ThPd3 (space group #221) by HSE → calculated bandgap 0.0 eV
Li5Fe5Ti2O12 (space group #1) by HSE → calculated bandgap 1.7 eV